Simulation summary

Task: estimate the GGA-PBE result for Ba2PbSnO6 [P4/mmm].
Answer: bulk modulus K 108 GPa

Task: estimate the r²SCAN result for CsLuZr2O6 [Amm2] (pressure: 1.5 GPa).
Answer: cell volume per atom 14.5 Å^3/atom

Q: What does r2SCAN+rVV10 give for GeS [Cmcm]?
A: The electron effective mass is 0.25 m₀.

Q: What does r²SCAN give for Sr3MnPtO6 [R-3c]?
A: The maximum atom-resolved spin moment is 4.490 Bohr magnetons.

Task: estimate the HSE result for Al3PAs2 [P3m1] ((0001) biaxial strain, ε = -2.4%).
Answer: computed band gap 1.88 eV

Q: What does PET-MAD-S 1.6+D3(BJ) (machine-learned potential) give for ordered WSe1.25Te0.75 [P3m1]?
A: The ΔH_f is -0.39 eV per atom.

Q: What does GGA-PBEsol give for NbMnCoAl [F-43m] ((001) biaxial strain, ε = -1.5%)?
A: The mass per unit volume is 7.745 g cm⁻³, the mean nearest-neighbour (NN) spacing is 2.535 angstrom, the distance from cobalt to the closest atom in its first coordination shell is 2.535 angstrom, the maximum first-shell Co–neighbour separation r_max is 2.535 angstrom and the perpendicular strain ε_⊥ along the (001) normal is 1.217 %.

Q: What does MACE-MPA-0 (machine-learned potential) give for TiWRuAl2 [I4mm] (under uniaxial strain of -1% in the [100] direction)?
A: The strain energy is 0.893 meV per atom and the tension-positive uniaxial stress is -1.913 GPa.

Q: What does GGA-PBEsol give for TaSi5Ge6 [P-4m2] (pressure: 6 GPa)?
A: The N(E) within ~0.4 eV of E_F is 0.321 states/eV per atom.

Q: What does PET-OMat-S (machine-learned potential) give for Cu2SnBi [P-6m2]?
A: The cell volume per atom is 20.6 Å^3/atom.

Q: What does DFT-LDA give for Fe3Li [Pm-3m]?
A: The bulk modulus K is 176 GPa.

Q: What does GGA-PBEsol give for Ag2CuAl9 [P4/mmm] ((001) biaxial strain, ε_∥ = +2.4%, ε_⊥ = 0)?
A: The N(E) within ~0.4 eV of E_F is 0.369 states/eV per atom, the strain energy is 11.79 meV per atom and the mean in-plane normal stress in the tension-positive convention is 4.449 GPa.